First-principles data

| Crystal | Space group | Case | Functional | Result |
|---|---|---|---|---|
| ordered Si1.5Ge0.5C | I-4m2 | (100) surface, 4.9 Å thick | DFT-LDA | work function Φ 5.03 eV |
| ZrTiO4 | Pmc21 | (110) surface, 10.8 Å film | GGA-PBE | specific surface energy 0.39 J m-2 |
| ordered Ge0.5Si0.5O2 | P21/c | (010) surface, 6.5 Å thick | GGA-PBEsol | specific surface energy 1.13 J m-2 |
| theta-Al2O3 | - | (100) surface, 11.5 Å thick | GGA-PBE | IP 6.92 eV |